First-principles data

- Ag2BiCl6Na in C2/m, temperature: 300: PET-OMAD, anharmonic (SCPH) (on a structure that the potential relaxed and DFT didn't) lowest static mode wavenumber in the superlattice at room temperature from SCPH using a machine-learned force field 16 cm-1, static-limit frequency of the lowest-lying mode that doubles the unit cell, from SCPH at room temperature with a machine-learned force field 19 cm-1, anharmonicity measure σ^A at room temperature (SCPH, MLIP) 0.46, F_vib(300 K, SCPH, MLIP) -57.6 meV atom⁻¹, dynamical stabilization temperature (SCPH, machine-learned potential) 0.0 K
- lead bromochloride in Pmn21, temperature: 300: PET-OMAD, anharmonic (SCPH) (on a structure that the potential relaxed and DFT didn't) lowest static mode wavenumber in the superlattice at room temperature from SCPH using a machine-learned force field 18 cm-1, static-limit frequency of the lowest-lying mode that doubles the unit cell, from SCPH at room temperature with a machine-learned force field 24 cm-1, lowest static optical phonon frequency at Γ, if that mode is polar (SCPH, ML potential, 300 K) 32 cm-1, anharmonicity measure σ^A at room temperature (SCPH, MLIP) 0.39, F_vib(300 K, SCPH, MLIP) -75.1 meV atom⁻¹, dynamical stabilization temperature (SCPH, machine-learned potential) 0.0 K
- Ni2P3S in P-1, temperature: 300: PET-MAD, anharmonic (SCPH), on a structure that the potential relaxed and DFT didn't lowest static mode wavenumber in the superlattice at room temperature from SCPH using a machine-learned force field 43 cm-1, static-limit frequency of the lowest-lying mode that doubles the unit cell, from SCPH at room temperature with a machine-learned force field 43 cm-1, σ^A (300 K, SCPH, MLIP, incl. zero-point motion) 0.17, F_vib(300 K, SCPH, MLIP) 24.5 meV atom⁻¹, dynamical stabilization temperature (SCPH, machine-learned potential) 0.0 K
- GaGeSbO6 in P42nm, temperature: 300: PET-MAD, anharmonic (SCPH), on a structure that the potential relaxed and DFT didn't lowest static mode wavenumber in the superlattice at room temperature from SCPH using a machine-learned force field 74 cm-1, static-limit frequency of the lowest-lying mode that doubles the unit cell, from SCPH at room temperature with a machine-learned force field 74 cm-1, lowest static optical phonon frequency at Γ, if that mode is polar (SCPH, ML potential, 300 K) 123 cm-1, anharmonicity measure σ^A at room temperature (SCPH, MLIP) 0.18, F_vib(300 K, SCPH, MLIP) 57.9 meV atom⁻¹, dynamical stabilization temperature (SCPH, machine-learned potential) 0.0 K
- BKO4Si in F-43m, temperature: 300: PET-MAD, anharmonic (SCPH), on a structure that the potential relaxed and DFT didn't lowest static mode wavenumber in the superlattice at room temperature from SCPH using a machine-learned force field -60 cm-1, static-limit frequency of the lowest-lying mode that doubles the unit cell, from SCPH at room temperature with a machine-learned force field -59 cm-1, anharmonicity measure σ^A at room temperature (SCPH, MLIP) 0.26, dynamical stabilization temperature (SCPH, machine-learned potential) 790 K
- CsNa2O4Rb in P-3m1, temperature: 300: PET-OMat, anharmonic (SCPH) (on a structure that the potential relaxed and DFT didn't) lowest static mode wavenumber in the superlattice at room temperature from SCPH using a machine-learned force field 29 cm-1, static-limit frequency of the lowest-lying mode that doubles the unit cell, from SCPH at room temperature with a machine-learned force field 29 cm-1, lowest static optical phonon frequency at Γ, if that mode is polar (SCPH, ML potential, 300 K) 46 cm-1, anharmonicity measure σ^A at room temperature (SCPH, MLIP) 0.38, F_vib(300 K, SCPH, MLIP) -14.5 meV atom⁻¹, dynamical stabilization temperature (SCPH, machine-learned potential) 0.0 K
- cesium bismuthide in Fm-3m, temperature: 300: PET-OMAD, anharmonic (SCPH) (on a structure that the potential relaxed and DFT didn't) lowest static mode wavenumber in the superlattice at room temperature from SCPH using a machine-learned force field -1 cm-1, static-limit frequency of the lowest-lying mode that doubles the unit cell, from SCPH at room temperature with a machine-learned force field -1 cm-1, lowest static optical phonon frequency at Γ, if that mode is polar (SCPH, ML potential, 300 K) 37 cm-1, anharmonicity measure σ^A at room temperature (SCPH, MLIP) 0.53, F_vib(300 K, SCPH, MLIP) -129.5 meV atom⁻¹
- RbTlO2 in R-3m, temperature: 300: PET-OMAD, anharmonic (SCPH) (on a structure that the potential relaxed and DFT didn't) lowest static mode wavenumber in the superlattice at room temperature from SCPH using a machine-learned force field 38 cm-1, static-limit frequency of the lowest-lying mode that doubles the unit cell, from SCPH at room temperature with a machine-learned force field 38 cm-1, lowest static optical phonon frequency at Γ, if that mode is polar (SCPH, ML potential, 300 K) 69 cm-1, anharmonicity measure σ^A at room temperature (SCPH, MLIP) 0.29, F_vib(300 K, SCPH, MLIP) -13.0 meV atom⁻¹, dynamical stabilization temperature (SCPH, machine-learned potential) 0.0 K